DFT results

When hexagonal LaMg₂Zn₃ (P6/mmm, hexagonal) is calculated with PBEsol (remark: without LO-TO splitting), the highest Γ-point phonon frequency is 296 cm-1.